Computed values

Q: What does PET-OMat-S (machine-learned potential) give for tetragonal Al1 Fe8 (No. 139)?
A: The second-order elastic constant C44 is 108.1 GPa, the Poisson's ratio (Voigt–Reuss–Hill average) is 0.259, the longitudinal sound velocity v_l (polycrystalline) is 5.645 km/s, the speed of sound (shear waves, polycrystal) is 3.218 km/s and the elastic Debye temperature θ_D is 470.6 K.

Q: What does RPA@r²SCAN give for cubic Hf2 Ta1 Zr1 (No. 225)?
A: The formation enthalpy is 0.19 eV/atom.

Q: What does DFT-r2SCAN give for orthorhombic Ag2 Ga1 Si1 Y1 (No. 63)?
A: The Ga–neighbour distance averaged over the 5 closest atoms is 2.554 Å.

Q: What does PET-MAD-S 1.6 (machine-learned potential) give for rhombohedral Cd2 S3 Se2 Zn3 (No. 160)?
A: The formation enthalpy is -0.84 eV/atom.

Task: estimate the DFT-PBEsol result for tetragonal Ir1 La1 P1 Si1 (No. 129).
Answer: bulk modulus B_0 119 GPa

Task: estimate the DFT (LDA) result for monoclinic Pb1 Se6 Sn5 (No. 12) (remark: doubtful: it includes the strain energy of another functional's geometry).
Answer: formation enthalpy -0.45 eV/atom

Q: What does vdW-DF3-opt2 give for beta-krypton difluoride?
A: The average volume per atom is 19.8 Å3/atom.

Task: estimate the HSEsol result for SnPbSi2Te6 (P312).
Answer: computed band gap 0.00 eV